CNTi2 (001) (space group P4/mmm)
functional: the study of adsorption in BEEF-vdW (on RPBE's structures)
spread of the adsorption energy of H over BEEF-vdW's ensemble: 0.11 eV
spread of the adsorption energy of OH over BEEF-vdW's ensemble: 0.27 eV
spread of the adsorption energy of H less that of OH over BEEF-vdW's ensemble: 0.34 eV

galenobismutite (Bi2PbS4)
functional: DFT (r2SCAN)
energy of the cheapest swap of two unlike atoms: 0.21 eV

CNb2P MAX phase (10-10)
functional: DFT (r2SCAN)
work function: 4.3 eV

ordered HgSe0.5S0.5 (112) (space group P-4m2)
functional: DFT (r2SCAN)
surface energy: 0.2 J/m2